Computed values

Within DFT (r2SCAN), a (100) slab of NiIr (space group C2/m, No. 12) (terminated by NiIr over NiIr) is found to have a WF of 5.32 eV.